DFT (PBEsol) gives the (001) surface of Hf2V2C3 (space group C2/m) (5.0 Å film) a surface energy of 2.62 J/m2.
MACE-MPA-0 (machine-learned potential) predicts that tetragonal GeNi4Zn3(100) (space group I4/mmm) (9.6 Å film) has a surface energy of 1.31 J/m2.
DFT (PBEsol) gives cubic gold(311) (space group Im-3m) (9.3 Å film) a surface energy of 1.13 J/m2. When Au (fcc, Fm-3m) is measured, the mean surface energy is 1.4 J/m² (solid surface tension).
r2SCAN meta-GGA gives hexagonal Ir3Mn(11-20) (space group P-6m2) (5.4 Å film) (remark: doubtful: it includes the strain energy of another functional's geometry) a surface energy of 2.58 J/m2.
vdW-DF predicts that tetragonal As2CuLu(100) (space group P4/nmm) (9.5 Å film) (remark: doubtful: it includes the strain energy of another functional's geometry) has a surface energy of 1.08 J/m2.
optB88-vdW predicts that the (100) surface of Ga4AlAs5 (space group Imm2) (8.1 Å film) (remark: doubtful: it includes the strain energy of another functional's geometry) has a surface energy of 0.77 J/m2.
SevenNet-0 (machine-learned potential) gives monoclinic AuCuF6(010) (space group P21/c) (5.5 Å film) a surface energy of 0.31 J/m2.
DFT-LDA predicts that tetragonal Bi3La(100) (space group I4/mmm) (11.8 Å film) (remark: doubtful: it includes the strain energy of another functional's geometry) has a surface energy of 0.75 J/m2.
MEAM (force field) predicts that monoclinic CuPt5(100) (space group C2/m) (17.4 Å film) has a surface energy of 2.17 J/m2.
HISS+SOC predicts that orthorhombic CuFrO(100) (space group Cmcm) (15.2 Å film) (remark: doubtful: it includes the strain energy of another functional's geometry) has a surface energy of 0.21 J/m2.
SevenNet-l3i5 (machine-learned potential) predicts that the (010) surface of KAuSe (space group Cmcm) (16.3 Å film) has a surface energy of 0.13 J/m2.
HSE06 hybrid DFT predicts that hexagonal MnSn(10-10) (space group P6/mmm) (7.7 Å film) (remark: doubtful: it includes the strain energy of another functional's geometry) has a surface energy of 0.56 J/m2.
WC predicts that tetragonal SnZr2(110) (space group I4/mmm) (13.1 Å film) (remark: doubtful: it includes the strain energy of another functional's geometry) has a surface energy of 1.57 J/m2.
SG4 gives rhombohedral Co5Te6(10-11) (space group R-3) (10.8 Å film) (remark: doubtful: it includes the strain energy of another functional's geometry) a surface energy of 0.75 J/m2.
SevenNet-l3i5 (machine-learned potential) gives brannerite O6Ti2U(110) (6.8 Å film) a surface energy of 0.64 J/m2.
r2SCAN meta-GGA gives orthorhombic phosphorus pentabromide(001) (space group Pbcm) (8.4 Å film) (remark: doubtful: it includes the strain energy of another functional's geometry) a surface energy of 0.08 J/m2.
MACE-MPA-0 (machine-learned potential) predicts that orthorhombic AlPd2Sr(100) (space group Pmmn) (8.6 Å film) has a surface energy of 0.91 J/m2.
vdW-DF3-opt2 predicts that monoclinic Ba6F2NO3(010) (space group C2/m) (11.7 Å film) (remark: doubtful: it includes the strain energy of another functional's geometry) has a surface energy of 0.49 J/m2.
DFT (PBEsol) gives the (100) surface of YRhNiB2C (space group I-4m2) (7.2 Å film) a surface energy of 2.44 J/m2.
r2SCAN meta-GGA gives trigonal Ga2Ir2LaSr(11-20) (space group P-3m1) (4.3 Å film) a surface energy of 0.97 J/m2.
r2SCAN meta-GGA predicts that monoclinic wolframite-type copper(II) tungstate(010) (space group P2/c) (16.6 Å film) (remark: not the ground state; doubtful: two programs disagree under PBEsol) has a surface energy of 0.96 J/m2.
r²SCAN+D3(BJ)-ATM predicts that monoclinic Ga2Ge2O7(010) (space group P21/c) (4.9 Å film) has a surface energy of 0.93 J/m2.
DFT (PBEsol) predicts that the (101) surface of TaPd5Al4 (space group P4/mmm) (8.7 Å film) has a surface energy of 2.02 J/m2.
DFT (PBEsol) predicts that rhombohedral Ag3Mg4Sn(11-20) (space group R-3m) (11.8 Å film) has a surface energy of 0.77 J/m2.